| crystal | symmetry | system | functional | remark | result |
|---|---|---|---|---|---|
| TaVW | P4/nmm | - | DFT (r2SCAN) | - | volume 15.7 Å³/atom |
| triclinic Ag2CdZn3Ga2S8 | P1 | - | DD-r2SCANH with spin-orbit coupling | - | excess of the least direct gap over the band gap by DD-r2SCANH 0.00 eV |
| tetragonal SrRhBe | P4/nmm | - | vdW-DF3-opt2 | - | density 4.65 g/cm³; energy above competing phases 36 meV/atom; states at Fermi level 0.47 per eV per atom |
| monoclinic Ti5VC5 | C2/m | - | DFT (r2SCAN) | - | volume 10.7 Å³/atom |
| tetragonal RbCd4Bi3 | P4/mmm | - | DFT (r2SCAN) | - | bulk modulus 23 GPa |
| triclinic FeVMoO7 | P-1 | - | r2SCAN+U+rVV10 | - | calculated least direct gap 2.74 eV |
| Cu2CdSiSeS3 | Pmn21 | (230) surface | DFT (r2SCAN) | perhaps lowered by a distortion | surface energy 0.33 J/m2 |
| cubic HfOS | P213 | - | r2SCAN+rVV10 | - | largest acousto-optic figure of merit for longitudinal sound 2.29 10⁻¹⁵ s³/kg; largest Brillouin figure n⁷p²/ρv 110.1 10⁻⁹ m² s/kg; change of the mean refractive index with pressure 3.19 10⁻³ per GPa; largest stress-optic coefficient 4.60 per TPa |
| tetragonal Ga2AlSb3 | I-4m2 | - | hybrid DFT (HSE06) | - | calculated least direct gap 1.18 eV |
| monoclinic HfTeO5 | C2/c | - | the Bethe-Salpeter equation for an X-ray absorption spectrum (on r2SCAN's bands) | at one of O's 3 sites | cross-section at the first peak of the O K edge by the Bethe-Salpeter equation 1.59 Mb |
| orthorhombic LiCaSb | Pnma | - | a fit to the RPA's screening (on r2SCAN's bands) | - | inverse range of the screening 1.15 Å⁻¹ |
| tetragonal ordered Ga0.5Al0.5Sb | I-42d | temperature: 300 | DFT (r2SCAN) | - | lattice thermal conductivity along c at 300 K by the Boltzmann equation in r2SCAN 40.56 W/(m K) |
| tetragonal Ta5W4 | I4/mmm | spin-orbit: if heavy | Eliashberg theory (on r2SCAN's linear response, with PBEsol's spin-orbit correction) | - | superconducting temperature by isotropic Eliashberg theory in r2SCAN, with any correction for spin-orbit coupling 0.9 K; superconducting temperature by anisotropic Eliashberg theory in r2SCAN, with any correction for spin-orbit coupling 1.1 K; electron-phonon coupling λ 0.493; logarithmic mean energy of the phonons that couple 14.4 meV; Sommerfeld coefficient γ in r2SCAN, with any correction for spin-orbit coupling 27.42 mJ/(mol K²); London penetration depth without defects in r2SCAN, with any correction for spin-orbit coupling 36 nm |
| monoclinic Hf2NiGe | P21/m | - | r2SCAN, from the optical spectrum | - | plasma energy of the free electrons 3.64 eV |
| rhombohedral MgHfO3 | R3c | wavelength: 1550 | at 1550 nm, r2SCAN carried to HSE06's gap by Miller's rule | - | largest phase-matched effective d at 1550 nm 1.03 pm/V; phase-matched d²/n³ at 1550 nm 0.15 pm²/V²; powder's d at 1550 nm 1.98 pm/V; largest d for like polarisations at 1550 nm 4.40 pm/V |
| λ-MoFe2 | - | - | r2SCAN, with independent particles | - | film's extinction coefficient k at 193 nm 2.28; film's refractive index n at 193 nm 0.86 |